Formula & Case & Method & Remark & Result \\
\hline
crystalline InGaZnO$_{4}$ (R3m) at a substitutional B doping level of 3.1×10²¹/cm³ (Zn-site fraction 25%) & Ga and Zn separated into different layers, periodic neutral dopants, undoped r2SCAN lattice parameters, site sym. m & r2SCAN & not checked against measurements; the host is distorted throughout the cell; another form is close in energy, and other methods may prefer it & lattice strain along c if the cell were freed -1.385 %; lattice strain perpendicular to c if the cell were freed 0.405 %; linear lattice strain per dopant density -0.62 Å³; computed change in the band gap from the dopants' lattice strain alone 0.052 eV \\
Sn_In-substituted γ-InSe (R3m) at an Sn fraction of 6.25% on the In site, 1.1×10²¹ cm⁻³ & bulk layered crystal, periodic array of neutral dopants, site beside 3 Se and 1 In (in its layer's upper half, along z), at the undoped r2SCAN+rVV10 lattice, site symmetry 3m & r2SCAN+rVV10 & not checked against measurements; another form is close in energy, and other methods may prefer it & lattice strain along c if the cell were freed 0.145 %; lattice strain perpendicular to c if the cell were freed 0.307 %; linear lattice strain per dopant density 2.38 Å³; computed change in the band gap from the dopants' lattice strain alone -0.039 eV \\
P6₃mc phase of InN with 2.78% of its indium atoms replaced by carbon (8.9×10²⁰ cm⁻³) & periodic array of neutral dopants, at the undoped r2SCAN lattice, site symmetry m & r2SCAN & not checked against measurements & lattice strain along c if the cell were freed -0.757 %; lattice strain perpendicular to c if the cell were freed -0.137 %; linear lattice strain per dopant density -3.86 Å³ \\
ZnO (P63mc) with P on 1.39% of the Zn sites (5.9×10²⁰ cm⁻³) & periodic array of neutral dopants, at the undoped r2SCAN lattice, site symmetry 3m & r2SCAN & not checked against measurements & lattice strain along c if the cell were freed 0.340 %; lattice strain perpendicular to c if the cell were freed 0.181 %; linear lattice strain per dopant density 3.97 Å³; computed change in the band gap from the dopants' lattice strain alone -0.012 eV \\